According to DFT (PBEsol), Pt2BaB2C (I4/mmm) has a formation enthalpy of -0.40 eV/atom.
At the r2SCAN meta-GGA level, CaMg5N2Bi2 (I4/mmm) shows a formation enthalpy of -0.74 eV/atom.
At the vdW-DF-cx level, In2Zn2NiPdNb2 (P-4m2) shows a formation enthalpy of 0.01 eV/atom.
According to HSE06 hybrid DFT, Sc3Ir2Cu (Cmmm) (remark: doubtful: it includes the strain energy of another functional's geometry) has a formation enthalpy of -0.92 eV/atom.
At the DFT (PBEsol) level, CrSi2 (Fddd) shows a formation enthalpy of -0.43 eV/atom. Measurements on CrSi2 (C40, P6222) find a formation enthalpy of -100.4 kJ/mol (298 K).
At the r2SCAN meta-GGA level, GaIn3As3Sb (Pmm2) shows a formation enthalpy of -0.33 eV/atom.
At the DFT (PBEsol) level, IrCdRbBr6 (P312) shows a formation enthalpy of -0.94 eV/atom.
At the DFT (PBEsol) level, V2NbTaO10 (Amm2) shows a formation enthalpy of -2.47 eV/atom.
At the MACE-MPA-0 (machine-learned potential) level, B2CTe (I-42d) shows a formation enthalpy of 0.51 eV/atom.
According to r2SCAN meta-GGA, Al2Ga2In3As7 (I-4m2) has a formation enthalpy of -0.46 eV/atom.
At the DFT (PBEsol) level, Ir3Sc2Ca (P4/mmm) shows a formation enthalpy of -0.70 eV/atom.
According to MS1, GaB3As3Bi (P3m1) has a formation enthalpy of 0.25 eV/atom.
At the PET-MAD-S 1.6 (machine-learned potential) level, AlGaP2 (Pmm2) shows a formation enthalpy of -0.63 eV/atom.
According to TM, ZnPd2Au (I4/mmm) has a formation enthalpy of -0.33 eV/atom.
According to SevenNet-0 (machine-learned potential), Ag2Au3Sr (P6/mmm) has a formation enthalpy of -0.37 eV/atom.
According to r2SCAN meta-GGA, Mn6CoMg3O16 (P3m1) (remark: not the ground state) has a formation enthalpy of -2.21 eV/atom.
According to r²SCAN+rVV10, VTi3C2Si2 (P3m1) has a formation enthalpy of -0.83 eV/atom.
According to TM, SnMn2Se4 (Cmmm) (remark: doubtful: it includes the strain energy of another functional's geometry) has a formation enthalpy of -0.46 eV/atom.
At the MS-B86bl level, TiIrGe (P-6m2) shows a formation enthalpy of -0.78 eV/atom.
According to r²SCAN+rVV10, AgScSe2 (P-3m1) (remark: doubtful: it includes the strain energy of another functional's geometry) has a formation enthalpy of -1.29 eV/atom.
According to HSE06 hybrid DFT, Sc2SeP (R3m) has a formation enthalpy of -1.77 eV/atom.
At the BLYP level, Pt2YCa (Amm2) shows a formation enthalpy of -1.33 eV/atom.
According to DFT (PBEsol), Cu4AlSn (F-43m) has a formation enthalpy of -0.05 eV/atom.
According to r2SCAN meta-GGA, IrTa8 (I4/mmm) has a formation enthalpy of -0.21 eV/atom.
According to TM, Re2W2S7Se (P3m1) (remark: doubtful: it includes the strain energy of another functional's geometry) has a formation enthalpy of -0.60 eV/atom.
At the DFT (PBEsol) level, ZnPd2Ba (R-3m) shows a formation enthalpy of -0.54 eV/atom.
According to r2SCAN meta-GGA, Cu3ZnO4 (Pmm2) (remark: doubtful: it includes the strain energy of another functional's geometry) has a formation enthalpy of -0.85 eV/atom.
According to HSE06 hybrid DFT, MnScCsCl6 (P312) has a formation enthalpy of -2.10 eV/atom.
At the DFT-LDA level, WC-type hafnium monosulfide shows a formation enthalpy of -1.80 eV/atom.
According to DFT (PBEsol), Cu2Na3KAs2 (Pm) has a formation enthalpy of -0.31 eV/atom.
At the r²SCAN+rVV10 level, SnGe3Si (Imm2) shows a formation enthalpy of 0.06 eV/atom.
At the DFT (PBEsol) level, RhAuO2 (P63/mmc) shows a formation enthalpy of -0.53 eV/atom.